DFT results

1. BaSrRh4Ge4 [C2/m], (010) surface, 6.3 Å film: PBEsol work function 3.7 eV
2. CuGaOS [P3m1], (11-20) slab, 5.2 Å slab: revPBE (remark: doubtful) work function 4.9 eV
3. ordered Hf0.5Ti0.25Zr0.25Se1.75Te0.25, 2D sheet: PBEsol work function 5.2 eV
4. YNi2Ge2 [I4/mmm], (100) slab, 8.1 Å slab: PBE work function 4.2 eV